r²SCAN predicts that BaLaGaO4 [P212121] has a ρ_calc of 6.33 g/cm3, a formation energy ΔE_cp relative to the most competing phases of -19 meV atom⁻¹ and a cohesive energy (E_coh) of 5.87 eV per atom. PBEsol predicts that ZrTe [P-6m2] has a net magnetic moment μ of 0.0 μB per atom. r²SCAN predicts that orthorhombic GaNb3Si [No. 65] has a Wulff shape elongation of 1.01, a flatness of the Wulff polyhedron of 1, a weighted surface energy γ̄ (Wulff shape) of 2.373 J/m², a formation energy ΔE_f for a 5 nm crystallite of -0.306 eV per atom and a sphericity of the Wulff shape of 0.96. r²SCAN gives ε-Ag2O11V4 a shear modulus G of 34 GPa and an E of 91 GPa. HSEsol gives orthorhombic Ag5O4Si [No. 58] a volume of 14 Å³/atom. r2SCAN+U gives triclinic Ba3Cr4O32P8Sb [No. 1] a bulk elastic modulus of 66 GPa. the study of a defect (r2SCAN, along one configuration coordinate) predicts that Be on Al's site in YAl7N8 [Cm] has a defect Huang-Rhys factor S of 12.8 and a room-temperature linewidth of the acceptor emission band of 0.655 eV. r²SCAN gives lead-tin yellow type I (O4Pb2Sn) [No. 135] a net magnetic moment μ of 0.0 μB per atom. HSE06 gives orthorhombic NTi2Zn [No. 63] a computed energy band gap of 0.0 eV. r²SCAN predicts that a C15 Co2Zr(2 1 0) slab has a surface formation energy of 2.4 J/m². HSE06, as a correction to r2SCAN+rVV10 predicts that the (001) surface of Na2PdF5 [P21/c] (remark: about 1.2 eV more on a face of like energy) has a HSE06 ionization potential of 6.87 eV and an electron affinity χ of the lowest-energy surface calculated with HSE06 of 3.85 eV. HSE06 gives tetragonal Ag8Se [No. 139] a computed energy band gap of 0.0 eV. HSE06 predicts that rhombohedral MgN2Ti [No. 166] has a computed smallest direct band-gap energy E_g,dir of 2.55 eV. r²SCAN predicts that WTc2Si [Fm-3m] has a volume of 14 Å³/atom. r²SCAN predicts that a β-NV2(11-21) slab has a surface formation energy of 2.4 J/m². the Bethe-Salpeter equation (on r2SCAN's bands) predicts that orthorhombic BiLa3O6 [No. 63] has a BSE binding energy of the lowest singlet exciton of 0.445 eV, an E(first non-dark singlet) − E(S_1) of 0.000 meV and a ΔE_ST of 372.3 meV. r2SCAN+rVV10 predicts that cubic Cd7MgTe8 [No. 216] has an E_b (hydrogenic donor) of 15.2 meV, an a_B* of a hydrogen-like donor of 47.7 angstrom and an effective static dielectric constant seen by a point charge of 9.9. r²SCAN predicts that trigonal In32LuO72Sc15 [No. 143] has an E_form of -2.5 eV per atom. BEEF-vdW, on RPBE's structures predicts that the (10-12) surface of YHf2N3 [P-3m1] (slab: large) has a H adsorption energy (BEEF-vdW) of -0.43 eV, a N adsorption energy (BEEF-vdW) of 0.60 eV and an E_ads(H) − E_ads(N) (BEEF-vdW) of -1.037 eV. r2SCAN+rVV10 gives CrCd12As23 [P1] a net magnetic moment μ of 0.0 μB per atom. r2SCAN+U predicts that a cubic Al4NiO8Zn(01-12) slab [No. 216] has an energy of adsorption E_ad of H bound to an anion of -0.81 eV. r2SCAN+rVV10 predicts that a trigonal Ga3InSe4(0001) slab [No. 156] has a surface formation energy of 0.1 J/m². r²SCAN predicts that a neutral Na vacancy in CsNaAu2 [Pnma] has a net magnetic moment of the vacancy supercell relative to the pristine supercell of 0.00 μB. a search for surface states (r2SCAN+rVV10) predicts that CuIn3P2Te2 [P-4m2] (remark: a narrow gap among heavy atoms, without spin-orbit coupling) has a computed intrusion of empty surface bands into the bulk gap of 0.00 eV, a computed extent of occupied surface states into the band gap of 0.00 eV and a computed energy range of the band gap covered by surface states of 0.00 eV. a learned potential predicts that PtSnSe [P213] (pair: Se Sn) has a minimum ΔE_swap for one atom pair (MLIP energies and geometries, no DFT relaxation) of 1.33 eV and an E(lowest other ordering) − E(crystal) from an ML potential (ML-relaxed cells without DFT relaxation, smallest cells only unless clearly negative in another) of -11 meV atom⁻¹. r²SCAN gives a stannite CdCu2GeSe4(0 0 1) slab [No. 121] a r²SCAN ΔE_ads(H) of 0.821 eV. r²SCAN predicts that hexagonal La12Ni23PdRh36 [No. 187] has a computed energy band gap of 0.0 eV. r2SCAN+U predicts that a tavorite CrFLiO4P(1 0 -2) slab (on: anion) has an energy of adsorption E_ad of H bound to an anion of -0.60 eV. the study of a defect (r2SCAN, against HSE06's band edges) gives the Cu(Ti) defect in orthorhombic O10Sn3Ti2 [No. 35] a formation energy of the defect with the Fermi level at mid-gap, under growth conditions that favour it of 1.53 eV. optB86b-vdW predicts that monoclinic SbSe3Te [No. 11] has a volume of 30 Å³/atom. r2SCAN+rVV10 gives rhombohedral Ag6F12Sn [No. 148] a computed energy band gap of 0.0 eV. r²SCAN predicts that a NaCl-type CY(1 0 0) slab has a work function of 3.8 eV.